Computed values

Calculations on C3 Ga2 Hf5 [No. 166] with DFT (PBEsol) yield a volume per atom of 15.2 Å³/atom.
Calculations on Cr5 Ti3 [No. 65] with PET-OMat-S (machine-learned potential) (remark: without LO-TO splitting) yield a highest phonon wavenumber at q = 0 (without LO–TO splitting) of 278 1/cm.